Calculated properties

When an O atom (bonded to 2 Ga and 1 Zn; to 2 Ga and 2 Zn without the defect; 2.82 Å from the defect) at interstitial H (charge +1; as a hydroxyl; nearest metals Ga at 2.4 Å, Ga at 2.5 Å, Zn at 2.9 Å, Zn at 3.1 Å and Ga at 3.2 Å) in reduced-density amorphous InGaZnO₄ (ρ = 5.24 g cm⁻³) is calculated with HSE06 on r²SCAN geometries (remark: such values missed their lab check; a learned potential made the glass; the sign means little, as η is near 1), the ¹⁷O C_Q is 4.10 MHz.